Calculated properties

Zr$_2$Sc$_3$RbN$_6$ (P$\bar{3}$m1), face: (0 1 4) by r²SCAN -> average surface energy of the equilibrium crystal shape 0.89 J m-2, surface area fraction of the dominant form on the equilibrium crystal shape 59 %, Wulff shape flatness 2.1, Wulff shape elongation 1, degree of sphericity of the equilibrium crystal habit 0.77, E$_f$ of a 5 nm nanoparticle -1.716 eV atom⁻¹
FeSe2 (P21/c) by r2SCAN+rVV10 -> average surface energy of the equilibrium crystal shape 1.24 J m-2, surface area fraction of the dominant form on the equilibrium crystal shape 21 %, Wulff shape flatness 1.09, Wulff shape elongation 1.03, E$_f$ of a 5 nm nanoparticle -0.153 eV atom⁻¹
La$_4$NaKGe$_2$Te$_3$ (P3m1) by GGA-PBEsol -> average surface energy of the equilibrium crystal shape 0.20 J m-2, surface area fraction of the dominant form on the equilibrium crystal shape 71 %, Wulff shape flatness 5.37, Wulff shape elongation 1, degree of sphericity of the equilibrium crystal habit 0.57, E$_f$ of a 5 nm nanoparticle -1.007 eV atom⁻¹
Sn$_5$In$_2$Ru$_8$Ta$_3$BaCs (Pmm2) by r2SCAN+rVV10 -> average surface energy of the equilibrium crystal shape 0.44 J m-2, surface area fraction of the dominant form on the equilibrium crystal shape 77 %, Wulff shape flatness 6.83, Wulff shape elongation 1.01, degree of sphericity of the equilibrium crystal habit 0.52, E$_f$ of a 5 nm nanoparticle -0.194 eV atom⁻¹
Sr$_6$RbN$_{12}$ (I4/mmm) by r2SCAN+rVV10 -> average surface energy of the equilibrium crystal shape 0.35 J m-2, surface area fraction of the dominant form on the equilibrium crystal shape 53 %, Wulff shape flatness 2.26, Wulff shape elongation 1, E$_f$ of a 5 nm nanoparticle -0.589 eV atom⁻¹
TaAcO$_4$ (Cmc2$_1$) by GGA-PBEsol -> average surface energy of the equilibrium crystal shape 0.97 J m-2, surface area fraction of the dominant form on the equilibrium crystal shape 40 %
CsCu6O8 (Pmmm) by r²SCAN (remark: with most of the surface rearranged) -> average surface energy of the equilibrium crystal shape 0.41 J m-2, surface area fraction of the dominant form on the equilibrium crystal shape 47 %, Wulff shape flatness 2.16, Wulff shape elongation 1.51, degree of sphericity of the equilibrium crystal habit 0.77, E$_f$ of a 5 nm nanoparticle -0.750 eV atom⁻¹
Ti4MoN6 (C2/m) by r²SCAN -> average surface energy of the equilibrium crystal shape 1.28 J m-2, surface area fraction of the dominant form on the equilibrium crystal shape 63 %, Wulff shape flatness 1.02, Wulff shape elongation 1.01, degree of sphericity of the equilibrium crystal habit 0.82, E$_f$ of a 5 nm nanoparticle -1.409 eV atom⁻¹
W$_3$TiKSi$_8$N$_{16}$ (P$\bar{6}$m2) by r²SCAN -> average surface energy of the equilibrium crystal shape 0.69 J m-2, surface area fraction of the dominant form on the equilibrium crystal shape 79 %, Wulff shape flatness 7.87, Wulff shape elongation 1, degree of sphericity of the equilibrium crystal habit 0.50, E$_f$ of a 5 nm nanoparticle -1.032 eV atom⁻¹
W$_{11}$TaGaSe$_6$S$_{18}$ (P6$_3$/mcm) by r2SCAN+rVV10 -> average surface energy of the equilibrium crystal shape 0.38 J m-2, Wulff shape elongation 1
La$_5$Si$_4$ (P4$_1$2$_1$2) by r²SCAN -> average surface energy of the equilibrium crystal shape 0.94 J m-2, surface area fraction of the dominant form on the equilibrium crystal shape 35 %, Wulff shape flatness 1.05, Wulff shape elongation 1, degree of sphericity of the equilibrium crystal habit 0.97, E$_f$ of a 5 nm nanoparticle -0.560 eV atom⁻¹
Sr3NiNb2O9 (P-3c1), face: (1 0 4) by r²SCAN -> average surface energy of the equilibrium crystal shape 1.20 J m-2, surface area fraction of the dominant form on the equilibrium crystal shape 39 %, Wulff shape flatness 1.18, Wulff shape elongation 1, degree of sphericity of the equilibrium crystal habit 0.96, E$_f$ of a 5 nm nanoparticle -2.848 eV atom⁻¹
Lu$_3$TbBr$_6$ (P2/m) by r2SCAN+rVV10 -> average surface energy of the equilibrium crystal shape 0.17 J m-2, surface area fraction of the dominant form on the equilibrium crystal shape 39 %, Wulff shape flatness 1.1, Wulff shape elongation 5.79, degree of sphericity of the equilibrium crystal habit 0.66, E$_f$ of a 5 nm nanoparticle -1.589 eV atom⁻¹
Pd$_3$Sc$_4$Si (Im$\bar{3}$m) by r²SCAN -> average surface energy of the equilibrium crystal shape 1.31 J m-2, Wulff shape flatness 1, Wulff shape elongation 1, degree of sphericity of the equilibrium crystal habit 0.95, E$_f$ of a 5 nm nanoparticle -0.667 eV atom⁻¹
Os$_2$La$_4$Si$_2$SbO$_2$Br (P4/nmm) by r2SCAN+rVV10 -> average surface energy of the equilibrium crystal shape 0.62 J m-2, surface area fraction of the dominant form on the equilibrium crystal shape 71 %, Wulff shape flatness 4.65, Wulff shape elongation 1, degree of sphericity of the equilibrium crystal habit 0.64, E$_f$ of a 5 nm nanoparticle -1.747 eV atom⁻¹
Zn$_{10}$Zr$_4$Sr$_3$ (P$\bar{6}$m2) by r2SCAN+rVV10 -> average surface energy of the equilibrium crystal shape 0.78 J m-2, surface area fraction of the dominant form on the equilibrium crystal shape 62 %, Wulff shape flatness 3.02, Wulff shape elongation 1, degree of sphericity of the equilibrium crystal habit 0.74, E$_f$ of a 5 nm nanoparticle -0.128 eV atom⁻¹
TaKB$_2$O$_6$ (Pna2$_1$) by r²SCAN -> average surface energy of the equilibrium crystal shape 0.74 J m-2
CuPrO$_2$ (P6$_3$/mmc) by r²SCAN -> average surface energy of the equilibrium crystal shape 0.86 J m-2, surface area fraction of the dominant form on the equilibrium crystal shape 53 %, Wulff shape flatness 1, Wulff shape elongation 1.69, degree of sphericity of the equilibrium crystal habit 0.90, E$_f$ of a 5 nm nanoparticle -2.269 eV atom⁻¹
Ti2W (I4/mmm) by r²SCAN -> average surface energy of the equilibrium crystal shape 2.05 J m-2, surface area fraction of the dominant form on the equilibrium crystal shape 29 %, Wulff shape flatness 1.44, Wulff shape elongation 1, degree of sphericity of the equilibrium crystal habit 0.92, E$_f$ of a 5 nm nanoparticle 0.337 eV atom⁻¹
Hf$_{12}$NiBe$_{11}$HgCs$_2$Te$_{12}$ (P1) by r2SCAN+rVV10 -> average surface energy of the equilibrium crystal shape 0.50 J m-2, surface area fraction of the dominant form on the equilibrium crystal shape 66 %, Wulff shape flatness 4.35, Wulff shape elongation 1.03, degree of sphericity of the equilibrium crystal habit 0.65, E$_f$ of a 5 nm nanoparticle -0.542 eV atom⁻¹
CsTi15B24Sb6 (P-31m) by r2SCAN+rVV10 -> average surface energy of the equilibrium crystal shape 0.84 J m-2, surface area fraction of the dominant form on the equilibrium crystal shape 76 %, Wulff shape flatness 5.76, Wulff shape elongation 1, E$_f$ of a 5 nm nanoparticle -0.801 eV atom⁻¹
glaserite K$_{1.5}$Na$_{0.5}$SO$_4$, face: (1 1 2) by r²SCAN -> average surface energy of the equilibrium crystal shape 0.39 J m-2, surface area fraction of the dominant form on the equilibrium crystal shape 36 %, Wulff shape flatness 1, Wulff shape elongation 1.05, degree of sphericity of the equilibrium crystal habit 0.94, E$_f$ of a 5 nm nanoparticle -1.987 eV atom⁻¹
Mg$_3$B$_2$N$_4$ (Ccce) by r²SCAN (remark: with most of the surface rearranged) -> average surface energy of the equilibrium crystal shape 0.85 J m-2, surface area fraction of the dominant form on the equilibrium crystal shape 58 %, Wulff shape flatness 1.21, Wulff shape elongation 1.38, degree of sphericity of the equilibrium crystal habit 0.85, E$_f$ of a 5 nm nanoparticle -0.974 eV atom⁻¹
CsHf9In2Bi3 (P-3m1) by r2SCAN+rVV10 -> average surface energy of the equilibrium crystal shape 0.39 J m-2, surface area fraction of the dominant form on the equilibrium crystal shape 81 %, Wulff shape flatness 7.71, Wulff shape elongation 1, degree of sphericity of the equilibrium crystal habit 0.49, E$_f$ of a 5 nm nanoparticle -0.116 eV atom⁻¹
Heusler InCu$_2$Y, face: (1 0 0) by r²SCAN -> average surface energy of the equilibrium crystal shape 1.34 J m-2, surface area fraction of the dominant form on the equilibrium crystal shape 35 %, Wulff shape flatness 1, Wulff shape elongation 1, degree of sphericity of the equilibrium crystal habit 0.98, E$_f$ of a 5 nm nanoparticle -0.177 eV atom⁻¹
3R-CuYO$_2$ by r2SCAN+U -> average surface energy of the equilibrium crystal shape 0.88 J m-2, surface area fraction of the dominant form on the equilibrium crystal shape 83 %, Wulff shape flatness 1, Wulff shape elongation 1.48, degree of sphericity of the equilibrium crystal habit 0.84, E$_f$ of a 5 nm nanoparticle -2.554 eV atom⁻¹
V$_2$MgO$_6$ (Pbcn) by r2SCAN+U -> average surface energy of the equilibrium crystal shape 0.45 J m-2, surface area fraction of the dominant form on the equilibrium crystal shape 65 %, Wulff shape flatness 1.04, Wulff shape elongation 1.59, degree of sphericity of the equilibrium crystal habit 0.85, E$_f$ of a 5 nm nanoparticle -2.488 eV atom⁻¹
Ti$_2$Zr$_4$La$_2$N$_9$ (C2/m) by r²SCAN -> average surface energy of the equilibrium crystal shape 1.08 J m-2, surface area fraction of the dominant form on the equilibrium crystal shape 51 %, Wulff shape flatness 1.2, Wulff shape elongation 1.08, degree of sphericity of the equilibrium crystal habit 0.87, E$_f$ of a 5 nm nanoparticle -1.615 eV atom⁻¹
Cu$_4$Hf$_8$NaSi$_8$As$_4$Te$_2$Se$_2$Cl (I4/mmm) by r2SCAN+rVV10 -> average surface energy of the equilibrium crystal shape 0.42 J m-2, surface area fraction of the dominant form on the equilibrium crystal shape 80 %, Wulff shape flatness 8.76, Wulff shape elongation 1, degree of sphericity of the equilibrium crystal habit 0.47
Os$_4$GdCsSi$_2$As$_2$ (P4/mmm) by r²SCAN -> average surface energy of the equilibrium crystal shape 0.72 J m-2, surface area fraction of the dominant form on the equilibrium crystal shape 67 %, Wulff shape flatness 4.42, Wulff shape elongation 1, degree of sphericity of the equilibrium crystal habit 0.66, E$_f$ of a 5 nm nanoparticle -0.322 eV atom⁻¹
ReMnO$_5$ (I$\bar{4}$) by r²SCAN -> average surface energy of the equilibrium crystal shape 0.18 J m-2, surface area fraction of the dominant form on the equilibrium crystal shape 79 %, Wulff shape flatness 1.28, Wulff shape elongation 1, degree of sphericity of the equilibrium crystal habit 0.89, E$_f$ of a 5 nm nanoparticle -1.773 eV atom⁻¹
ordered Ba$_{0.5}$Sr$_{0.5}$Sc$_4$Os$_3$Sb (P4mm) by r²SCAN -> average surface energy of the equilibrium crystal shape 0.63 J m-2, surface area fraction of the dominant form on the equilibrium crystal shape 72 %, Wulff shape flatness 4.89, Wulff shape elongation 1, degree of sphericity of the equilibrium crystal habit 0.62, E$_f$ of a 5 nm nanoparticle -0.483 eV atom⁻¹